DFT results

formula  symmetry  theory  cell parameter a [Å]  ρ_calc [g/cc]  mean distance to the closest neighbouring atom [Å]  average bond length from Se to its 6 closest atoms [Å]  lab value
rock-salt SrSe  Fm-3m  r2SCAN  6.278  4.473  3.139  3.139  a = 6.23 Å (cF8), density = 4.54 g/cm³